{"formula": "the gas-phase dissociation As(SiMe3)Cl2⁺ → AsCl2 + SiMe3⁺", "xc": "ωB97M-V//ωB97X-D3(BJ)", "remark": "not checked against measurements", "dissociation energy D_0 [eV]": 0.63}